{"compound": "La3NiSn2", "space_group": "Pnma", "method": "r2SCAN", "mean net atomic charge of La from Bader analysis [e]": 1.33, "mean net atomic charge of Ni from Bader analysis [e]": -0.94, "mean net atomic charge of Sn from Bader analysis [e]": -1.52}
{"compound": "ZnSc2F8", "space_group": "C2/m", "method": "r2SCAN", "mean net atomic charge of Zn from Bader analysis [e]": 1.56, "mean net atomic charge of Sc from Bader analysis [e]": 2.27, "mean net atomic charge of F from Bader analysis [e]": -0.76}
{"compound": "ZrTaAu", "space_group": "P4/nmm", "method": "r2SCAN", "mean net atomic charge of Zr from Bader analysis [e]": 1.40, "mean net atomic charge of Ta from Bader analysis [e]": -0.37, "mean net atomic charge of Au from Bader analysis [e]": -1.03}
{"compound": "SrInAlGe2", "space_group": "P3m1", "method": "r2SCAN", "mean net atomic charge of Sr from Bader analysis [e]": 1.40, "mean net atomic charge of In from Bader analysis [e]": 0.38, "mean net atomic charge of Al from Bader analysis [e]": 1.49, "mean net atomic charge of Ge from Bader analysis [e]": -1.63}
{"compound": "LaGaF6", "space_group": "R-3m", "method": "r2SCAN", "mean net atomic charge of La from Bader analysis [e]": 2.46, "mean net atomic charge of Ga from Bader analysis [e]": 2.20, "mean net atomic charge of F from Bader analysis [e]": -0.78}
{"compound": "ordered TaRuSb0.5As0.5", "space_group": "Pm", "method": "r2SCAN", "mean net atomic charge of Ta from Bader analysis [e]": 1.38, "mean net atomic charge of Ru from Bader analysis [e]": -1.05, "mean net atomic charge of Sb from Bader analysis [e]": -0.13, "mean net atomic charge of As from Bader analysis [e]": -0.54}
{"compound": "Ba8PdAs2", "space_group": "C2/m", "method": "r2SCAN", "mean net atomic charge of Ba from Bader analysis [e]": 0.73, "mean net atomic charge of Pd from Bader analysis [e]": -1.83, "mean net atomic charge of As from Bader analysis [e]": -1.99}
{"compound": "Ba3Ga2Sn4", "space_group": "C2/m", "method": "r2SCAN", "mean net atomic charge of Ba from Bader analysis [e]": 1.22, "mean net atomic charge of Ga from Bader analysis [e]": -0.23, "mean net atomic charge of Sn from Bader analysis [e]": -0.80}